Computed values

amorphous SiO2 with 4.1 OH/nm², MoO2Cl2 adsorbed on a full inhibitor layer of trimethoxy(propyl)silane (bound by Si(nPr)(OMe)3 + H* → SiC5H13O2* + CH4O; 2.8 per nm²), lateral cell area: 1.45 nm² by optB88-vdW//r2SCAN+rVV10 (remark: not checked against measurements; one patch of a glass that a learned potential made; the slab has a lower form) → molecular ΔE_ads (negative for binding) -0.51 eV
bare Ru(0001), (cyclopentadienyl)tris(dimethylamido)hafnium adsorbed on a full inhibitor layer of methanethiol (bound by MeSH → CH3S* + ½ H2; 6.3 per nm²), less one molecule per cell,, 1.57 nm² cell by rev-vdW-DF2//r2SCAN+rVV10 (remark: not checked against measurements) → molecular ΔE_ads (negative for binding) -0.60 eV
a-Si3N4 with an areal density of 4.3 per nm² for NH2 and 4.3 per nm² for NH, 1-octanethiol adsorbed, lateral cell area: 2.33 nm² by ωB97M-V//r2SCAN+rVV10 (remark: not checked against measurements; one patch of a glass that a learned potential made; the slab has a lower form) → molecular ΔE_ads (negative for binding) -1.08 eV
bare Mo(110), MoO2Cl2 adsorbed on a full inhibitor layer of butanoic acid (bound by nPrCOOH → C4H7O* + O* + ½ H2; 3.9 per nm²), less one molecule per cell,, 1.54 nm² cell by rev-vdW-DF2//r2SCAN+rVV10 (remark: not checked against measurements) → molecular ΔE_ads (negative for binding) -2.35 eV